Computed values

compound	system	theory	remark	IR band intensity per simulation cell (electric field along the surface normal) [km/mol]
α-cristobalite SiO2(101) with 4.9 single silanols per nm²	band of the skeletal bend at CH bonded to two C and Hf (mixed with the bend of CH bonded to two C and Hf; skeletal bend at Hf bonded to five C and three O; the higher in wavenumber of 2 such; 2 modes per cell) at the reacting site before the step O-Hf(C5H5)(OH)2* + H2O → O-Hf(OH)3* + CpH (earlier: HfCp(NMe2)3 binds at O-H and loses NMe2 as HNMe2, then H2O replaces the grafted group's NMe2 with OH, releasing HNMe2 (twice)), 1.6 nm² cell	rev-vdW-DF2	not checked against measurements	0.3